Calculated properties

an extra H atom in amorphous Ru70Ta30, mean over cells, most stable site half filled in equilibrium with ideal H2 gas / PBEsol on rescaled r²SCAN geometries (remark: the same calculation in r2SCAN missed its lab check on diffusion barriers; a learned potential made the glass) / log10 of the gas pressure in bar (25 °C): -7.6 / log10 of the gas pressure in bar (100 °C): -4.8 / log10 of the gas pressure in bar (400 °C): 0.3
dissociation of adsorbed Hf(NH3)Cl4 into adsorbed Hf(NH3)Cl3 and Cl on the Hf/N-terminated HfN(100) surface / harmonic transition-state theory on RPBE//rev-vdW-DF2 / log10 of the forward rate constant in s⁻¹ (200 °C): 2.8 / log10 of the forward rate constant in s⁻¹ (300 °C): 4.5 / log10 of the forward rate constant in s⁻¹ (400 °C): 5.7 / log10 of the backward rate constant in s⁻¹ (300 °C, per site at unit coverages): 7.7
gaseous Rh(allyl)2, name: bis(allyl)rhodium / G0W0@ωB97X-D3(BJ)//ωB97X-D3(BJ) (remark: not checked against measurements) / binding energy of occupied level 19 (counted from the highest, with levels of like energy grouped): 25.0 eV
MoBr4 + CH3OH → MoH(CH3O)Br4 (gas phase, oxidative addition) / CCSD(T)//ωB97X-D3(BJ) (remark: the same calculation in ωB97M-V missed its lab check on activation energies; spin-contaminated; its basis overbinds saddles with such heavy atoms, so the barrier is probably too low) / activation enthalpy at 298 K (from separated reactants, singlet path): 170.9 kJ/mol
zinc-blende ZnS (F-43m), Sb on Zn's site, with the pure elements as reservoirs / HSE06 (remark: not checked against measurements) / formation energy with Fermi level at valence band top (charge -1): 7.09 eV
cleavage of adsorbed SiH3CH3 to adsorbed SiH2CH3 plus adsorbed H on Ru/Si-terminated CsCl-type RuSi(110) precovered to 6.2 CO per nm², 0.97 nm² cell / harmonic transition-state theory on RPBE//rev-vdW-DF2 / log10 of the backward rate constant in s⁻¹ (300 °C, per site at unit coverages): 5.0 / log10 of the reaction probability per collision from the gas (300 °C, if the layer doesn't block it): -10.4
trinickel silicide (Ni3Si) (Pm-3m, #221), mode I cleavage on (111), L12 structure, cut between atomic planes 2.00 Å apart, with Ni and Si outermost on both sides / r²SCAN (remark: r2SCAN probably overstates the clean faces' magnetism) / traction (at a rigid opening of 0.15 Å): 20.5 GPa / traction (at a rigid opening of 0.3 Å): 30.8 GPa / traction (at a rigid opening of 0.45 Å): 33.2 GPa / traction (at a rigid opening of 0.6 Å): 31.3 GPa / traction (at a rigid opening of 0.8 Å): 26.7 GPa / traction (at a rigid opening of 1.05 Å): 20.8 GPa
gas-phase dissociative electron attachment e⁻ + TeMe(NHtBu) → TeMe + NHtBu⁻ / r²SCAN-D4//ωB97X-D3(BJ) (remark: not checked against measurements) / thermochemical threshold energy at 0 K: 1.20 eV